orthorhombic Ru₃PtNi₂ (100) surface [Pmma, orthorhombic], slab thickness = 7.4 Å | HSEsol | vacuum work function 5.1 eV
trigonal Sc₃AgIn₂ (101̄0) surface [P3̄m1, trigonal], slab thickness = 12.8 Å | DFT-HSE06 | vacuum work function 3.6 eV
trigonal BaSrPd₂P₂ (112̄0) surface [P3̄m1, trigonal], slab thickness = 4.1 Å | DFT-PBEsol | vacuum work function 2.6 eV
Y2Pd2Al [P4/mbm], (100) surface, 11.1 Å film | optB88-vdW | vacuum work function 3.3 eV
tetragonal Ti₄GeSi (101) surface [P4/mcc, tetragonal], slab thickness = 3.9 Å | DFT (LDA) | vacuum work function 3.9 eV
tetragonal TiPd (110) surface [P4/mmm, tetragonal], slab thickness = 21.7 Å | r²SCAN+rVV10 | vacuum work function 4.2 eV
monoclinic FePtNi (001) surface [C2, monoclinic], slab thickness = 10.6 Å | DFT-HSE06 (remark: doubtful: the run may have ended in a false, metastable or unconverged electronic or spin state) | vacuum work function 4.6 eV
BaMnCoP₂, film with its surfaces parallel to the (100) planes, thickness of about 8 Å, with substitution of the outermost Mn by Ti | DFT-r2SCAN (remark: doubtful) | vacuum work function 3.7 eV
tetragonal Ag₂Sn (100) surface [I4/mmm, tetragonal], slab thickness = 3.6 Å | DFT-HSE06 | vacuum work function 4.2 eV
tetragonal Hf₅Fe₄Pd (101) surface [P4/mmm, tetragonal], slab thickness = 6.0 Å | DFT-PBEsol | vacuum work function 4.0 eV
tetragonal Hf₃Pd₅ (110) surface [P4/mmm, tetragonal], slab thickness = 9.6 Å | mBEEF | vacuum work function 4.2 eV
CdPSe₂S, antimony atom occupying a selenium lattice site (Sb_{Se}) in a sheet, substituted fraction x = 1/12 | WC | vacuum work function 5.4 eV
orthorhombic LiCe₂O₃H (100) surface [Immm, orthorhombic], slab thickness = 3.4 Å | BEEF-vdW | vacuum work function 2.3 eV
IrRh3Cu3 [P63/m], (0001) surface, 8.6 Å film | optB88-vdW | vacuum work function 5.3 eV
Co₂ZnSi, film with its surfaces parallel to the (110) planes, around 11 Å in thickness, indices relative to the ordered structure's axes, outermost Co exchanged for Ir | DFT-r2SCAN | vacuum work function 4.9 eV
tetragonal CaNiSiGe₂ (100) surface [I4mm, tetragonal], slab thickness = 4.2 Å | DFT-HSE06 | vacuum work function 4.2 eV
tetragonal SrMg₂PtGe (100) surface [I4mm, tetragonal], slab thickness = 4.4 Å | DFT-PBEsol | vacuum work function 2.7 eV
cubic CoPSe (001) surface [P2₁3, cubic], slab thickness = 5.5 Å | DFT (LDA) | vacuum work function 4.9 eV
orthorhombic Ca₆Pt₅Au (001) surface [Immm, orthorhombic], slab thickness = 14.7 Å | DFT-r2SCAN (remark: doubtful) | vacuum work function 2.9 eV
rhombohedral HfTa₂Nb₂ (101̄1) surface [R3̄m, rhombohedral], slab thickness = 11.7 Å | r²SCAN+SOC | vacuum work function 3.7 eV
tetragonal Ta₂Mo₃ (110) surface [P4/mmm, tetragonal], slab thickness = 4.5 Å | r²SCAN+SOC | vacuum work function 4.6 eV
tetragonal Sc₅Pd₄Al (110) surface [P4/mmm, tetragonal], slab thickness = 9.3 Å | N12 | vacuum work function 3.3 eV
trigonal IrCu₃Al₆ (112̄0) surface [P3m1, trigonal], slab thickness = 4.1 Å | DFT-PBEsol | vacuum work function 4.7 eV
trigonal Fe₂Co (101̄0) surface [P3̄m1, trigonal], slab thickness = 10.3 Å | DFT-r2SCAN | vacuum work function 4.3 eV